First-principles data

| Crystal | System | Theory | Remark | Cu 2p3/2 relative binding energy (substrate line set to zero) [eV] |
|---|---|---|---|---|
| bare Cu2O(111) | surface Cu atom (bonded to O, and to O of the adsorbate; 0.6 Å below the adsorbate-free surface's top heavy atom) beside intact adsorbed MeOH, coverage 0.81 per nm² | HSE06 ΔSCF on r2SCAN+rVV10 geometries | its lab check passed, but had no case like this; another termination may be more stable; the surface is metastable, as it has a lower form; includes a rearrangement of the slab; less sure for a transition metal in a compound | 0.31 |